Simulation summary

r2SCAN meta-GGA gives interstitial B at the coincidence interface of C54 TiSi2(001) with Si-terminated 3C-SiC(111) (one solute atom per 0.59 nm², matched at 3:7 surface cells, rotated by 10.7°, SiC strained by 1.6% and 1%, with a the shortest axis and c the longest) (remark: not checked against measurements; an idealized interface, with no sites tried inside the SiC; may depend strongly on the coverage; a lower, rearranged form isn't counted) a free surface segregation energy, bulk TiSi2 interstitial site → TiSi2 fracture surface (negative when surface-bound) of -0.94 eV.